MoSSe (space group No. 160), freestanding sheet, thickness of 4 layers by optB88-vdW (remark: doubtful) -> IP 4.71 eV